DFT (PBEsol) gives vanadium molybdenum germanide (VMo$_{5}$Ge$_{2}$) (P$\bar{4}$m2) (using the TiMo$_{5}$Ge$_{2}$ cell parameters) a resistivity from phonons at 300 K (in the basal plane) of 21.61 μΩ cm, a resistivity from phonons at 300 K (along c) of 23.02 μΩ cm, an electron-phonon coupling constant λ of 0.487 and an electrons' mean free path at 300 K of 5.067 nm. DFT (PBEsol) predicts that Ru2Ni (P-3m1) (+1.6% biaxial strain in the (0001) plane) has a resistivity from phonons at 300 K (in the basal plane) of 15.19 μΩ cm, a resistivity from phonons at 300 K (along c) of 24.80 μΩ cm, an electron-phonon coupling constant λ of 0.757 and an electrons' mean free path at 300 K of 3.024 nm. DFT (PBEsol) gives scandium oxide (Sc$_{2}$O) (P6$_{3}$mc) a resistivity from phonons at 300 K (in the basal plane) of 87.35 μΩ cm, a resistivity from phonons at 300 K (along c) of 110.0 μΩ cm, an electron-phonon coupling constant λ of 0.750 and an electrons' mean free path at 300 K of 1.789 nm. DFT (r2SCAN) gives Nb3Mo3AlSn (R3) (remark: doubtful) a resistivity from phonons at 300 K (in the basal plane) of 187.8 μΩ cm, a resistivity from phonons at 300 K (along c) of 145.7 μΩ cm, an electron-phonon coupling constant λ of 0.581 and an electrons' mean free path at 300 K of 2.478 nm. DFT (r2SCAN) gives intermetallic ZrAuGa$_{2}$ (P4/mmm) a resistivity from phonons at 300 K (in the basal plane) of 20.81 μΩ cm, a resistivity from phonons at 300 K (along c) of 16.45 μΩ cm, an electron-phonon coupling constant λ of 0.398 and an electrons' mean free path at 300 K of 8.635 nm. DFT (PBEsol) gives intermetallic Pt$_{3}$Cu (I4/mmm) a resistivity from phonons at 300 K (in the basal plane) of 18.05 μΩ cm, a resistivity from phonons at 300 K (along c) of 27.28 μΩ cm, an electron-phonon coupling constant λ of 0.456 and an electrons' mean free path at 300 K of 5.534 nm. DFT (r2SCAN) gives ordered Hf$_{1.5}$Zr$_{0.5}$Al (P$\bar{3}$m1) (using the Hf$_{3}$NbAl$_{2}$ cell parameters) a resistivity from phonons at 300 K (in the basal plane) of 54.70 μΩ cm, a resistivity from phonons at 300 K (along c) of 33.03 μΩ cm, an electron-phonon coupling constant λ of 0.648 and an electrons' mean free path at 300 K of 2.913 nm. DFT (PBEsol) predicts that intermetallic Cd$_{2}$Zr$_{2}$Zn (I4/mmm) (using the Mg$_{2}$Zr$_{2}$Zn cell parameters) has a resistivity from phonons at 300 K (in the basal plane) of 20.70 μΩ cm, a resistivity from phonons at 300 K (along c) of 66.47 μΩ cm, an electron-phonon coupling constant λ of 0.415 and an electrons' mean free path at 300 K of 6.244 nm. DFT (r2SCAN) predicts that intermetallic MgSc$_{3}$Ir$_{2}$ (P4/mmm) has a resistivity from phonons at 300 K (in the basal plane) of 18.02 μΩ cm, a resistivity from phonons at 300 K (along c) of 14.62 μΩ cm, an electron-phonon coupling constant λ of 0.244 and an electrons' mean free path at 300 K of 12.71 nm. DFT (r2SCAN) gives intermetallic Hf$_{2}$PdCu$_{3}$ (P4mm) a resistivity from phonons at 300 K (in the basal plane) of 22.48 μΩ cm, a resistivity from phonons at 300 K (along c) of 74.49 μΩ cm, an electron-phonon coupling constant λ of 0.231 and an electrons' mean free path at 300 K of 9.666 nm. DFT (r2SCAN) predicts that intermetallic ZrTiRu (I4mm) has a resistivity from phonons at 300 K (in the basal plane) of 26.49 μΩ cm, a resistivity from phonons at 300 K (along c) of 73.23 μΩ cm, an electron-phonon coupling constant λ of 0.586 and an electrons' mean free path at 300 K of 3.493 nm. DFT (r2SCAN) predicts that intermetallic Hf$_{2}$MoAl$_{3}$ (R$\bar{3}$m) has a resistivity from phonons at 300 K (in the basal plane) of 49.47 μΩ cm, a resistivity from phonons at 300 K (along c) of 22.71 μΩ cm, an electron-phonon coupling constant λ of 0.432 and an electrons' mean free path at 300 K of 4.394 nm. DFT (r2SCAN) gives intermetallic Mg$_{2}$Zn$_{3}$Al (R$\bar{3}$m) a resistivity from phonons at 300 K (in the basal plane) of 10.86 μΩ cm, a resistivity from phonons at 300 K (along c) of 10.54 μΩ cm, an electron-phonon coupling constant λ of 0.457 and an electrons' mean free path at 300 K of 10.40 nm. DFT (r2SCAN) predicts that Y$_{4}$CNO$_{2}$ (I4/mmm) (using the Sc$_{4}$CNO$_{2}$ cell parameters) has a resistivity from phonons at 300 K (in the basal plane) of 11.58 μΩ cm, a resistivity from phonons at 300 K (along c) of 13.64 μΩ cm, an electron-phonon coupling constant λ of 0.291 and an electrons' mean free path at 300 K of 16.16 nm. DFT (r2SCAN) predicts that intermetallic IrRu (R$\bar{3}$m) has a resistivity from phonons at 300 K (in the basal plane) of 6.526 μΩ cm, a resistivity from phonons at 300 K (along c) of 6.882 μΩ cm, an electron-phonon coupling constant λ of 0.547 and an electrons' mean free path at 300 K of 6.720 nm. DFT (r2SCAN) gives intermetallic BaRhAl$_{2}$ (R$\bar{3}$m) a resistivity from phonons at 300 K (in the basal plane) of 21.06 μΩ cm, a resistivity from phonons at 300 K (along c) of 201.5 μΩ cm, an electron-phonon coupling constant λ of 0.660 and an electrons' mean free path at 300 K of 4.701 nm.